[r²SCAN+rVV10] Ge4Se3S (P-1), interstitial N, an ordered alloy: nearest-neighbor N-Ge distance (charge state -1) = 1.79 Å, nearest-neighbor N-Ge distance (charge state -3) = 1.85 Å